Relaxed structures from a DFT study of these cases, among others:
- a parallel bilayer of H-WTe2 on SnS2 in AbC AbA stacking; sites lettered from the bottom, anions in capitals, strained to a common lattice
- a parallel bilayer of H-WTe2 on SnS2 in AbC BcB stacking; sites lettered from the bottom, anions in capitals, strained to a common lattice
- a parallel bilayer of H-WTe2 on SnS2 midway between AbC AbA and AbC BcB stacking; sites lettered from the bottom, anions in capitals, strained to a common lattice
- a parallel bilayer of H-WTe2 on SnS2 in AbC CaC stacking; sites lettered from the bottom, anions in capitals, strained to a common lattice
- a parallel bilayer of H-WTe2 on SnS2 sliding from AbC AbA to AbC BcB stacking; sites lettered from the bottom, anions in capitals, strained to a common lattice
- a parallel bilayer of H-WTe2 on SnS2 with its upper layer shifted 1/6 of the cell's long diagonal from AbC CaC stacking; sites lettered from the bottom, anions in capitals, strained to a common lattice
- a parallel bilayer of H-WTe2 on SnS2 with its upper layer shifted 5/12 of the cell's long diagonal from AbC CaC stacking; sites lettered from the bottom, anions in capitals, strained to a common lattice
- a parallel bilayer of H-WTe2 on SnS2 with its upper layer shifted 7/12 of the cell's long diagonal from AbC CaC stacking; sites lettered from the bottom, anions in capitals, strained to a common lattice

They can include metastable forms, forms that only their symmetry keeps from distorting, and reference structures, such as a clean host or a free molecule. Many lattices were held, and may come from another functional.

A free-standing sheet (2 S, 1 Sn, 2 Te and 1 W atoms), relaxed in r2SCAN+rVV10:
6
Lattice="3.1128 -1.7972 0 3.1128 1.7972 0 0 0 24" pbc="T T F"
S 0 0 6.731
Sn 2.075 0 8.219
S 4.15 0 9.711
Te 4.15 0 13.708
W 0 0 15.489
Te 4.15 0 17.268

A free-standing sheet (2 S, 1 Sn, 2 Te and 1 W atoms), relaxed in r2SCAN+rVV10 with the layers' lateral shift held:
6
Lattice="3.1128 -1.7972 0 3.1128 1.7972 0 0 0 24" pbc="T T F"
S 0.006 0 6.873
Sn 2.078 0 8.361
S 4.142 0 9.854
Te 5.192 0 13.566
W 1.037 0 15.347
Te 5.185 0 17.126

A free-standing sheet (2 S, 1 Sn, 2 Te and 1 W atoms), relaxed in r2SCAN+rVV10:
6
Lattice="3.1128 -1.7972 0 3.1128 1.7972 0 0 0 24" pbc="T T F"
S 0 0 7.062
Sn 2.075 0 8.551
S 4.15 0 10.045
Te 0 0 13.377
W 2.075 0 15.156
Te 0 0 16.936

A free-standing sheet (2 S, 1 Sn, 2 Te and 1 W atoms), relaxed in r2SCAN+rVV10 with the layers' lateral shift held:
6
Lattice="3.1128 -1.7972 0 3.1128 1.7972 0 0 0 24" pbc="T T F"
S 6.221 0 7.033
Sn 2.073 0 8.521
S 4.157 0 10.015
Te 0.518 0 13.406
W 2.594 0 15.186
Te 0.52 0 16.966

A free-standing sheet (2 S, 1 Sn, 2 Te and 1 W atoms), relaxed in r2SCAN+rVV10 with the layers' lateral shift held:
6
Lattice="3.1128 -1.7972 0 3.1128 1.7972 0 0 0 24" pbc="T T F"
S 6.223 0 7.013
Sn 2.074 0 8.5
S 4.154 0 9.994
Te 1.038 0 13.426
W 3.113 0 15.207
Te 1.037 0 16.987

A free-standing sheet (2 S, 1 Sn, 2 Te and 1 W atoms), relaxed in r2SCAN+rVV10 with the layers' lateral shift held:
6
Lattice="3.1128 -1.7972 0 3.1128 1.7972 0 0 0 24" pbc="T T F"
S 0.001 0 7.052
Sn 2.076 0 8.539
S 4.149 0 10.033
Te 1.559 0 13.388
W 3.631 0 15.168
Te 1.554 0 16.948

A free-standing sheet (2 S, 1 Sn, 2 Te and 1 W atoms), relaxed in r2SCAN+rVV10:
6
Lattice="3.1128 -1.7972 0 3.1128 1.7972 0 0 0 24" pbc="T T F"
S 0 0 7.093
Sn 2.075 0 8.58
S 4.15 0 10.074
Te 2.075 0 13.347
W 4.15 0 15.126
Te 2.075 0 16.906

A free-standing sheet (2 S, 1 Sn, 2 Te and 1 W atoms), relaxed in r2SCAN+rVV10 with the layers' lateral shift held:
6
Lattice="3.1128 -1.7972 0 3.1128 1.7972 0 0 0 24" pbc="T T F"
S 6.221 0 6.88
Sn 2.073 0 8.368
S 4.158 0 9.861
Te 3.109 0 13.559
W 5.189 0 15.34
Te 3.117 0 17.119

A free-standing sheet (2 S, 1 Sn, 2 Te and 1 W atoms), relaxed in rev-vdW-DF2:
6
Lattice="3.1143 -1.798 0 3.1143 1.798 0 0 0 24" pbc="T T F"
S 0 0 6.748
Sn 2.076 0 8.261
S 4.152 0 9.781
Te 4.152 0 13.659
W 0 0 15.457
Te 4.152 0 17.252

A free-standing sheet (2 S, 1 Sn, 2 Te and 1 W atoms), relaxed in rev-vdW-DF2 with the layers' lateral shift held:
6
Lattice="3.1143 -1.798 0 3.1143 1.798 0 0 0 24" pbc="T T F"
S 0.008 0 6.888
Sn 2.08 0 8.401
S 4.141 0 9.924
Te 5.194 0 13.517
W 1.038 0 15.315
Te 5.187 0 17.111

A free-standing sheet (2 S, 1 Sn, 2 Te and 1 W atoms), relaxed in rev-vdW-DF2:
6
Lattice="3.1143 -1.798 0 3.1143 1.798 0 0 0 24" pbc="T T F"
S 0 0 7.104
Sn 2.076 0 8.618
S 4.152 0 10.143
Te 0 0 13.301
W 2.076 0 15.097
Te 0 0 16.893

A free-standing sheet (2 S, 1 Sn, 2 Te and 1 W atoms), relaxed in rev-vdW-DF2 with the layers' lateral shift held:
6
Lattice="3.1143 -1.798 0 3.1143 1.798 0 0 0 24" pbc="T T F"
S 6.222 0 7.064
Sn 2.074 0 8.577
S 4.162 0 10.102
Te 0.518 0 13.341
W 2.595 0 15.138
Te 0.52 0 16.934

A free-standing sheet (2 S, 1 Sn, 2 Te and 1 W atoms), relaxed in rev-vdW-DF2 with the layers' lateral shift held:
6
Lattice="3.1143 -1.798 0 3.1143 1.798 0 0 0 24" pbc="T T F"
S 6.225 0 7.039
Sn 2.075 0 8.552
S 4.157 0 10.076
Te 1.039 0 13.366
W 3.114 0 15.164
Te 1.037 0 16.959

A free-standing sheet (2 S, 1 Sn, 2 Te and 1 W atoms), relaxed in rev-vdW-DF2 with the layers' lateral shift held:
6
Lattice="3.1143 -1.798 0 3.1143 1.798 0 0 0 24" pbc="T T F"
S 0 0 7.078
Sn 2.077 0 8.589
S 4.151 0 10.114
Te 1.56 0 13.328
W 3.633 0 15.126
Te 1.554 0 16.921

A free-standing sheet (2 S, 1 Sn, 2 Te and 1 W atoms), relaxed in rev-vdW-DF2:
6
Lattice="3.1143 -1.798 0 3.1143 1.798 0 0 0 24" pbc="T T F"
S 0 0 7.12
Sn 2.076 0 8.631
S 4.152 0 10.156
Te 2.076 0 13.287
W 4.152 0 15.084
Te 2.076 0 16.879

A free-standing sheet (2 S, 1 Sn, 2 Te and 1 W atoms), relaxed in rev-vdW-DF2 with the layers' lateral shift held:
6
Lattice="3.1143 -1.798 0 3.1143 1.798 0 0 0 24" pbc="T T F"
S 6.223 0 6.894
Sn 2.073 0 8.407
S 4.162 0 9.929
Te 3.11 0 13.512
W 5.191 0 15.31
Te 3.118 0 17.105

A free-standing sheet (2 S, 1 Sn, 2 Te and 1 W atoms), relaxed in optB86b-vdW:
6
Lattice="3.1101 -1.7956 0 3.1101 1.7956 0 0 0 24" pbc="T T F"
S 0 0 6.746
Sn 2.073 0 8.259
S 4.147 0 9.78
Te 4.147 0 13.658
W 0 0 15.457
Te 4.147 0 17.253

A free-standing sheet (2 S, 1 Sn, 2 Te and 1 W atoms), relaxed in optB86b-vdW with the layers' lateral shift held:
6
Lattice="3.1101 -1.7956 0 3.1101 1.7956 0 0 0 24" pbc="T T F"
S 0.008 0 6.884
Sn 2.077 0 8.397
S 4.135 0 9.919
Te 5.187 0 13.52
W 1.036 0 15.318
Te 5.18 0 17.115

A free-standing sheet (2 S, 1 Sn, 2 Te and 1 W atoms), relaxed in optB86b-vdW:
6
Lattice="3.1101 -1.7956 0 3.1101 1.7956 0 0 0 24" pbc="T T F"
S 0 0 7.095
Sn 2.073 0 8.609
S 4.147 0 10.134
Te 0 0 13.308
W 2.073 0 15.105
Te 0 0 16.903

A free-standing sheet (2 S, 1 Sn, 2 Te and 1 W atoms), relaxed in optB86b-vdW with the layers' lateral shift held:
6
Lattice="3.1101 -1.7956 0 3.1101 1.7956 0 0 0 24" pbc="T T F"
S 6.214 0 7.057
Sn 2.071 0 8.57
S 4.156 0 10.095
Te 0.517 0 13.347
W 2.592 0 15.144
Te 0.519 0 16.941

A free-standing sheet (2 S, 1 Sn, 2 Te and 1 W atoms), relaxed in optB86b-vdW with the layers' lateral shift held:
6
Lattice="3.1101 -1.7956 0 3.1101 1.7956 0 0 0 24" pbc="T T F"
S 6.216 0 7.032
Sn 2.072 0 8.545
S 4.152 0 10.069
Te 1.038 0 13.372
W 3.11 0 15.17
Te 1.036 0 16.967

A free-standing sheet (2 S, 1 Sn, 2 Te and 1 W atoms), relaxed in optB86b-vdW with the layers' lateral shift held:
6
Lattice="3.1101 -1.7956 0 3.1101 1.7956 0 0 0 24" pbc="T T F"
S 0 0 7.072
Sn 2.074 0 8.584
S 4.145 0 10.108
Te 1.558 0 13.332
W 3.628 0 15.13
Te 1.552 0 16.927

A free-standing sheet (2 S, 1 Sn, 2 Te and 1 W atoms), relaxed in optB86b-vdW:
6
Lattice="3.1101 -1.7956 0 3.1101 1.7956 0 0 0 24" pbc="T T F"
S 0 0 7.113
Sn 2.073 0 8.625
S 4.147 0 10.15
Te 2.073 0 13.291
W 4.147 0 15.089
Te 2.073 0 16.886

A free-standing sheet (2 S, 1 Sn, 2 Te and 1 W atoms), relaxed in optB86b-vdW with the layers' lateral shift held:
6
Lattice="3.1101 -1.7956 0 3.1101 1.7956 0 0 0 24" pbc="T T F"
S 6.214 0 6.89
Sn 2.07 0 8.403
S 4.156 0 9.925
Te 3.105 0 13.514
W 5.184 0 15.313
Te 3.114 0 17.11

A free-standing sheet (2 S, 1 Sn, 2 Te and 1 W atoms), relaxed in LDA:
6
Lattice="3.0655 -1.7698 0 3.0655 1.7698 0 0 0 24" pbc="T T F"
S 0 0 6.784
Sn 2.044 0 8.283
S 4.087 0 9.788
Te 4.087 0 13.652
W 0 0 15.435
Te 4.087 0 17.215

A free-standing sheet (2 S, 1 Sn, 2 Te and 1 W atoms), relaxed in LDA with the layers' lateral shift held:
6
Lattice="3.0655 -1.7698 0 3.0655 1.7698 0 0 0 24" pbc="T T F"
S 0.007 0 6.942
Sn 2.047 0 8.441
S 4.077 0 9.948
Te 5.112 0 13.493
W 1.022 0 15.276
Te 5.106 0 17.057

A free-standing sheet (2 S, 1 Sn, 2 Te and 1 W atoms), relaxed in LDA:
6
Lattice="3.0655 -1.7698 0 3.0655 1.7698 0 0 0 24" pbc="T T F"
S 0 0 7.197
Sn 2.044 0 8.697
S 4.087 0 10.211
Te 0 0 13.236
W 2.044 0 15.017
Te 0 0 16.799

A free-standing sheet (2 S, 1 Sn, 2 Te and 1 W atoms), relaxed in LDA with the layers' lateral shift held:
6
Lattice="3.0655 -1.7698 0 3.0655 1.7698 0 0 0 24" pbc="T T F"
S 6.124 0 7.152
Sn 2.041 0 8.651
S 4.097 0 10.163
Te 0.51 0 13.282
W 2.554 0 15.064
Te 0.512 0 16.845

A free-standing sheet (2 S, 1 Sn, 2 Te and 1 W atoms), relaxed in LDA with the layers' lateral shift held:
6
Lattice="3.0655 -1.7698 0 3.0655 1.7698 0 0 0 24" pbc="T T F"
S 6.127 0 7.12
Sn 2.043 0 8.618
S 4.093 0 10.129
Te 1.023 0 13.314
W 3.065 0 15.097
Te 1.02 0 16.878

A free-standing sheet (2 S, 1 Sn, 2 Te and 1 W atoms), relaxed in LDA with the layers' lateral shift held:
6
Lattice="3.0655 -1.7698 0 3.0655 1.7698 0 0 0 24" pbc="T T F"
S 0 0 7.172
Sn 2.045 0 8.669
S 4.086 0 10.181
Te 1.536 0 13.263
W 3.576 0 15.046
Te 1.53 0 16.827

A free-standing sheet (2 S, 1 Sn, 2 Te and 1 W atoms), relaxed in LDA:
6
Lattice="3.0655 -1.7698 0 3.0655 1.7698 0 0 0 24" pbc="T T F"
S 0 0 7.222
Sn 2.044 0 8.718
S 4.087 0 10.231
Te 2.044 0 13.214
W 4.087 0 14.996
Te 2.044 0 16.776

A free-standing sheet (2 S, 1 Sn, 2 Te and 1 W atoms), relaxed in LDA with the layers' lateral shift held:
6
Lattice="3.0655 -1.7698 0 3.0655 1.7698 0 0 0 24" pbc="T T F"
S 6.126 0 6.95
Sn 2.041 0 8.449
S 4.095 0 9.956
Te 3.062 0 13.485
W 5.109 0 15.268
Te 3.069 0 17.049

A free-standing sheet (2 S, 1 Sn, 2 Te and 1 W atoms), relaxed in r2SCAN+rVV10 with the layers' lateral shift held:
6
Lattice="3.1128 -1.7972 0 3.1128 1.7972 0 0 0 24" pbc="T T F"
S 3.111 1.791 6.955
Sn 2.075 -0.003 8.443
S 4.153 0.01 9.936
Te 1.038 0.445 13.485
W 3.113 0.45 15.265
Te 1.037 0.453 17.045
